{"formula": "Sc2Cr3O12 (scandium(III) chromate)", "sg": "Fmm2", "xc": "PBEsol with ACBN0's U's", "calculated ACBN0 band gap [eV]": 1.80}
{"formula": "SrCuP", "sg": "P63/mmc", "xc": "r²SCAN+rVV10", "atomic volume [Å3/atom]": 20.4}
{"formula": "LiNi2Ge2", "sg": "P-3m1", "xc": "r²SCAN", "atomic volume [Å3/atom]": 13.3}
{"formula": "double perovskite TaNdSr2O6", "case": "(100) surface plane", "xc": "r²SCAN", "remark": "on (100), with the saddle 0.08 eV below the gas", "activation barrier Ea for dissociative adsorption of H2(g) calculated with the r2SCAN functional [eV]": 0}
{"formula": "Al2Si2O7", "sg": "C2/m", "xc": "r²SCAN", "atomic volume [Å3/atom]": 9.8}
{"formula": "AlAsO4 (aluminum orthoarsenate)", "sg": "P21/c", "xc": "r²SCAN", "volumetric mass density [g/cm3]": 4.04, "energy above the convex hull of competing phases [meV atom⁻¹]": 20, "cohesive energy [eV atom⁻¹]": 5.13, "expt.": "AlAsO4 (P3121): density = 3.25 g/cm³"}
{"formula": "Co5Fe3V3Ta5Li3Si8", "sg": "R3m", "case": "(20-25) surface plane, no spin", "xc": "r²SCAN", "remark": "may be polar", "surface energy γ [J m-2]": 2.50}
{"formula": "ordered Sc1.5In0.5N", "sg": "P63/mmc", "case": "(10-12) surface plane", "xc": "r²SCAN", "WF [eV]": 3.16}